Computed values

Within r2SCAN meta-GGA, Sr3LaAl8 (space group Cmcm, no. 63) is found to have a bulk elastic modulus of 51 GPa. ordered Ba0.5Sr0.5SnS2 (space group Pc, no. 7) was studied in r²SCAN+rVV10, where its bulk elastic modulus equals 36 GPa. Fe8TiO14 (space group R3, no. 146) was studied in r²SCAN+U, where its bulk elastic modulus equals 203 GPa. Within r2SCAN meta-GGA, WMnIr2 (space group Pmma, no. 51) is found to have a bulk elastic modulus of 259 GPa. Within r2SCAN meta-GGA, Ce2Ta2C3 (space group Cmmm, no. 65) is found to have a bulk elastic modulus of 201 GPa. Ti3Al2Si4 (space group Imm2, no. 44) was studied in r2SCAN meta-GGA, where its bulk elastic modulus equals 129 GPa. Within r2SCAN meta-GGA, V6IrSn (space group Pm-3, no. 200) is found to have a bulk elastic modulus of 210 GPa. Ti16WRu15 (space group Fm-3m, no. 225) was studied in r2SCAN meta-GGA, where its bulk elastic modulus equals 228 GPa. Al2BiSb (space group I-42d, no. 122) was studied in r2SCAN meta-GGA, where its bulk elastic modulus equals 50 GPa. YO(OH) (space group P21/m) was studied in r2SCAN meta-GGA, where its bulk elastic modulus equals 116 GPa. TcSi23O47F (space group P1, no. 1) was studied in r2SCAN meta-GGA, where its bulk elastic modulus equals 34 GPa. Ba3Pb2(BO3)3Br (space group C2221, no. 20) was studied in r²SCAN+rVV10, where its bulk elastic modulus equals 58 GPa. ScHf2N2S2 (space group R-3m, no. 166) was studied in r2SCAN meta-GGA, where its bulk elastic modulus equals 135 GPa. ScNbCoAl3 (space group P63mc) was studied in r2SCAN meta-GGA, where its bulk elastic modulus equals 126 GPa. Within r2SCAN meta-GGA, Mn3Co2As5 (space group R-3m, no. 166) is found to have a bulk elastic modulus of 107 GPa. TiSn6O8 (space group F-43m, no. 216) was studied in r²SCAN+rVV10, where its bulk elastic modulus equals 36 GPa.